Calculated properties

[DFT-r2SCAN] tetragonal PRuSr [P4/nmm]: resistivity times mean free path, ρλ (along c) = 53.98 10⁻¹⁶ Ω m²